First-principles data

compound & space group & system & method & remark & result \\
\hline
bare Al(111) & - & reaction Ru(dmbd)(CO)3 → Ru(dmbd)(CO)2* + CO* (dissociative adsorption; dmbd = 2,3-dimethylbutadiene), 1.10 nm² cell & r²SCAN+rVV10 & not checked against measurements & reactant adsorption energy (negative if bound) -0.41 eV; energy of reaction, from isolated reactants to product -0.42 eV; energy change from the separated reactants to the product, at the best site located -0.50 eV \\
V_O in a-InGaZnO$_{4}$ (cooling rate 270 K/ps) & - & Fermi level at the conduction band minimum, against ½O2 & HSE06 (relaxed in HSE06) & a learned potential made the glass; not checked against measurements & σ(E$_{f}$,min + E$_{m}$,LR) over samples, q = +2 0.18 eV \\
the aqueous cleavage of the Si-H bond of Si(GeH3)F2-H (a cluster model of SiGe) by F⁻ & - & 3 further explicit waters, etchant at 1 mol/L, associative path & PBE0-D3(BJ)/SMD//B3LYP-D4 & this method missed its lab check & Gibbs energy of the fourth transition state relative to the separated reactants (Si-H breaks and 3 H transfers, 25 °C) 64.4 kJ/mol; free energy of the product complex with respect to the isolated reactants at 25 °C -90.9 kJ mol⁻¹ \\
CHCHCHCHCHC* on Si-terminated TiSi$_{2}$(021) (C49 phase, cell with a < c < b) & - & - & rev-vdW-DF2 & - & shortest C–Si bond length between adsorbate and surface 1.85 Å; shortest C–Ti bond length between adsorbate and surface 2.40 Å; longest C-C bond length in the adsorbate 1.52 Å \\
gas-phase dissociation Rh(allyl)(CO)⁺ → Rh(CO)⁺ + allyl & - & - & ωB97M-V//ωB97X-D3(BJ) & not checked against measurements; unsure, as CCSD(T) disagrees & ΔE$_{diss}$(0 K) 3.13 eV \\
free pair of neutral vanadium and bromine atoms & - & lowest electronic state found & scalar-relativistic r²SCAN & - & E$_{HOMO}$ at R = 0.25 Å -2.47 eV; E$_{HOMO}$ at R = 0.3 Å -3.15 eV; E$_{HOMO}$ at R = 0.35 Å -3.35 eV; E$_{HOMO}$ at R = 0.4 Å -4.28 eV; E$_{HOMO}$ at R = 0.45 Å -4.23 eV; E$_{HOMO}$ at R = 0.5 Å -4.13 eV \\
the gas-phase reaction Si(nPr)(OMe)3 → Si(nPr)(OMe)2 + OMe & - & - & ωB97M-V//PBE0-D3(BJ) & not checked against measurements & ΔH$_{diss}$(298 K) of the bond 510.9 kJ mol⁻¹; reaction Gibbs free energy at 298 K and 1 bar 457 kJ mol⁻¹; reaction Gibbs free energy at 500 K and 1 bar 419 kJ mol⁻¹; reaction Gibbs free energy at 700 K and 1 bar 381 kJ mol⁻¹ \\
aqueous cleavage of the Si-O bond of Si(CH3)3-OSi(OH)3 (a cluster model of a silylated oxide or low-k film) by HCl & - & 3 further explicit waters, etchant at 1 mol/L, its parts already together, direct path with no adduct & ωB97M-V/C-PCM//B3LYP-D4 & this method missed its lab check & complexation free energy at 25 °C (reactant complex minus separated reactants) 15.2 kJ mol⁻¹; Gibbs energy of activation Δ‡G at 25 °C referenced to the separated reactants (Si–Cl bond making, Si–O bond breaking, hydrogen transfer) 91.5 kJ mol⁻¹; free energy of the product complex with respect to the isolated reactants at 25 °C 47.7 kJ mol⁻¹ \\
α-quartz SiO$_{2}$ & P3$_{2}$21 & arsenic–fluorine complex (As$_{\mathrm{Si}}$–F$_{\mathrm{O}}$), charge -1, spin 1/2, about C1 symmetry, nucleus: O with 1 Si at 1.58 Å and 1 As at 2.04 Å, 2.04 Å from the atom with the most spin & r²SCAN on HSE06 geometries & this charge is never the stable one; in a test radical the isotropic part was over 25% off the all-electron value & a$_{iso}$(¹⁷O) -40.0 MHz; ¹⁷O axial hyperfine parameter b with A∥ = a + 2b -11.3 MHz \\
Si–N bond cleavage in SiH(NH$_{2}$)$_{2}$-NHSiH$_{3}$ (a cluster model of H-rich nitride or polysilazane) by OH⁻ in aqueous solution & - & 3 further explicit waters, etchant at 1 mol/L, associative path & ωB97M-V/C-PCM//B3LYP-D4 & this method missed its lab check; the change with temperature is unreliable; ωB97M-V's Si-N barriers are far below those from measured etch rates & common logarithm of the transition-state theory (TST) rate per bond per second in 1 molar etchant at 80 °C 2.9 \\
CuAu-ordered Ga$_{0.5}$Al$_{0.5}$As & - & substitutional erbium on the gallium site (Er$_{\mathrm{Ga}}$), an ordered alloy, in the growth that favours it most, with chemical potentials relative to the elements of -2.62 eV for Er and 0 eV for Ga & r²SCAN with HSE06 band edges & the guest's 4f shell is frozen; not checked against measurements & E$_{f}$(q = 0, E$_{F}$ = E$_{VBM}$) 2.01 eV; defect formation energy E^f for a mid-gap Fermi level 2.01 eV \\
bimolecular gas-phase abstraction step OH + Zn(C$_{2}$H$_{5}$)$_{2}$ → H$_{2}$O + Zn(C$_{2}$H$_{4}$)(C$_{2}$H$_{5}$) & - & - & r²SCAN-D4//ωB97X-D3(BJ) & - & heat of reaction ΔH at 298 K -110.7 kJ mol⁻¹ \\